transition-state theory on rev-vdW-DF2//r²SCAN+rVV10 run on pristine amorphous HfO2, reaction Ru(tmm)(CO)3 → Ru(tmm)(CO)2* + CO (Ru(tmm)(CO)3 = tricarbonyl(trimethylenemethane)ruthenium) at a full inhibitor layer of (dimethylamino)trimethylsilane (bound by SiMe3(NMe2) → SiC3H9* + C2H6N*; 0.8 per nm²), cell footprint 1.19 nm², gas pressure set to 10 Pa (remark: not checked against measurements; one patch of a glass that a learned potential made; with estimated vibrations) finished: Arrhenius activation energy Ea with the adsorbed state as initial state, T = 250 °C = 1.76 eV, log10[k(250 °C)/s⁻¹] for the adsorbed precursor state reacting = -3.9, base-10 logarithm of the reverse rate coefficient in s⁻¹ at 250 °C = 8.6, base-10 logarithm of the reactive sticking coefficient, 250 °C = -13.9